- Fm-3m Al(100) on Fm-3m CaO(100), fit 2: r²SCAN+rVV10 (remark: this method failed a lab check: work of separation) W_sep 0.806 J m⁻²
- Cmcm InBr(111) on Immm CsS(011): r²SCAN+rVV10 W_sep 0.326 J m⁻², minimum interfacial distance 2.77 angstrom, interface dipole Δ 1.57 eV
- Ir(111) on SnO2(110) (rutile structure): r²SCAN+rVV10 (remark: this method failed a lab check: a work of adhesion's change between two substrates) W_sep 1.77 J m⁻², metal–substrate work of adhesion Wa (not exceeding 2σ_metal) 1.77 J m⁻², Young contact angle θY 113 °
- PbF2 (111)/Y3TaO7 (110) stack: r²SCAN+rVV10 W_sep 1.34 J m⁻², minimum interfacial distance 2.28 angstrom, interface dipole Δ -0.167 eV
- RbNdS2 (10-14)/RbHoSe2 (10-14) stack: r²SCAN+rVV10 W_sep 0.960 J m⁻², minimum interfacial distance 2.77 angstrom, interface dipole Δ -0.476 eV
- P-3m1 Co2AlSi2(01-11) on I41/amd Mo2N(100): r²SCAN+rVV10 W_sep 3.12 J m⁻², minimum interfacial distance 1.96 angstrom, work function of Co2AlSi2 minus that of Mo2N 0.720 eV
- WN (0001)/AlSb (110) stack: r²SCAN+rVV10 (remark: this method failed a lab check: work of separation) W_sep 2.99 J m⁻²
- Cmcm ZrSi2(010) on P63mc AlN(10-10), fit 2: r²SCAN+rVV10 (remark: this method failed a lab check: work of separation) W_sep 2.15 J m⁻²
- Nb2GaC (0001)/rhombohedral Al2O3 (0001) stack: r²SCAN+rVV10 (remark: this method failed a lab check: work of separation) W_sep 1.61 J m⁻²
- F-43m BeTe(110) on Ibam SiS2(110), fit 2: r²SCAN+rVV10 W_sep 0.177 J m⁻², minimum interfacial distance 3.42 angstrom, interface dipole Δ 0.202 eV
- CaO (100)/Sr3SiO (010) stack, fit 2: r²SCAN+rVV10 W_sep 0.595 J m⁻², minimum interfacial distance 2.31 angstrom, interface dipole Δ -0.614 eV
- Zr (0001) on an YOF (0001) (rhombohedral oxyfluoride type) substrate: r²SCAN+rVV10 (remark: this method failed a lab check: a work of adhesion's change between two substrates) W_sep 0.800 J m⁻², metal–substrate work of adhesion Wa (not exceeding 2σ_metal) 0.804 J m⁻², Young contact angle θY 126 °
- Mo2B (001)/Si (110) stack, fit 2: r²SCAN+rVV10 (remark: this method failed a lab check: work of separation) W_sep 4.52 J m⁻²
- Im-3m W(100) on Pm-3m Sc3InN(100): r²SCAN+rVV10 W_sep 5.51 J m⁻², minimum interfacial distance 2.12 angstrom, work function of W minus that of Sc3InN 1.12 eV
- GaP (110)/AgAlTe2 (101) stack: r²SCAN+rVV10 W_sep 0.506 J m⁻², minimum interfacial distance 2.38 angstrom, interface dipole Δ 0.107 eV
- MgBr2 (0001)/TiO2 (110) (P4_2/mnm) stack: r²SCAN+rVV10 W_sep 0.226 J m⁻², minimum interfacial distance 3.09 angstrom, interface dipole Δ -0.0242 eV
- BaF2 (111)/NaCl (100) stack: r²SCAN+rVV10 W_sep 0.455 J m⁻², minimum interfacial distance 2.27 angstrom, interface dipole Δ -0.528 eV
- P63mc AlN(0001)A on Fm-3m Li2O(111), fit 2: r²SCAN+rVV10 W_sep 3.02 J m⁻², minimum interfacial distance 1.91 angstrom, interface dipole Δ 3.17 eV
- Nb2GaC (0001)/cubic ZrO2 (111) stack: r²SCAN+rVV10 (remark: this method failed a lab check: work of separation) W_sep 2.06 J m⁻²
- ZnF2 (110)/ZnTe (110) stack: r²SCAN+rVV10 W_sep 0.286 J m⁻², minimum interfacial distance 2.14 angstrom, interface dipole Δ 0.526 eV
- Ge (110)/trigonal Si3N4 (10-10) stack: r²SCAN+rVV10 W_sep 2.20 J m⁻², minimum interfacial distance 1.86 angstrom, interface dipole Δ 0.0773 eV
- Nb2AlC (0001)/SrO (100) stack: r²SCAN+rVV10 (remark: this method failed a lab check: work of separation) W_sep 1.08 J m⁻²
- Ta (110)/Pt6Si5 (001) stack: r²SCAN+rVV10 W_sep 4.55 J m⁻², minimum interfacial distance 2.59 angstrom, work function of Ta minus that of Pt6Si5 -0.287 eV
- NdTe (100)/SrSe (100) stack, fit 2: r²SCAN+rVV10 (remark: this method failed a lab check: work of separation) W_sep 0.363 J m⁻²